Computed values

Hf$_{2}$TiW$_{3}$C$_{2}$ (P3m1, #156); r2SCAN; mean density of states in a window of roughly ±0.2 eV centred on E$_{F}$ 0.846 states/eV per atom
ScAgLi$_{2}$ (Fm-3m, #225); r2SCAN; mean density of states in a window of roughly ±0.2 eV centred on E$_{F}$ 1.262 states/eV per atom; Fermi-surface average of v$_{F}$ 2.720 10⁵ m/s